{"compound": "the bcc W(110) / C40 VSi2(0001) junction", "system": "listed from the bottom up, matched at 10:4 surface cells, strained by up to 0.5%, each crystal's close-packed rows turned from the last one's by 4°", "method": "r2SCAN", "remark": "an idealized interface", "net Bader charge of the lower W normalized to interface area [e/nm²]": 0.6, "areal net Bader charge of the upper VSi₂ [e/nm²]": -0.6}
{"compound": "junction formed by inserting 2 atomic layers of (110)-oriented bcc tantalum between two (110) faces of bcc tungsten", "system": "listed from the bottom up, strained by up to 2.7%, close-packed rows parallel", "method": "r2SCAN", "remark": "an idealized interface", "net Bader charge of the lower W normalized to interface area [e/nm²]": -3.1, "net Bader charge per unit area of the Ta [e/nm²]": 6.3, "net Bader charge of the upper W normalised to interface area [e/nm²]": -3.1}
{"compound": "bcc W(110) / 4 atomic planes of bcc Ta(110) / fcc Cu(111) junction", "system": "listed from the bottom up, matched at 7:7:9 surface cells, strained by up to 3.8%, each crystal's close-packed rows turned from the last one's by 0° then 6°", "method": "r2SCAN", "remark": "an idealized interface", "net Bader charge of the lower W normalized to interface area [e/nm²]": -3.1, "net Bader charge per unit area of the Ta [e/nm²]": 7.0, "net Bader charge of the upper Cu normalised to interface area [e/nm²]": -3.9}
{"compound": "bcc W(110) / 7 atomic planes of N-terminated rock-salt TiN(111) / hcp Ru(0001) junction", "system": "listed from the bottom up, matched at 10:9:12 surface cells, strained by up to 3.1%, each crystal's close-packed rows turned from the last one's by 0° then 29°", "method": "r2SCAN", "remark": "an idealized interface", "net Bader charge of the lower W normalized to interface area [e/nm²]": 10.4, "net charge per unit area of the TiN from Bader analysis [e/nm²]": -15.3, "net Bader charge of the upper Ru normalised to interface area [e/nm²]": 5.0}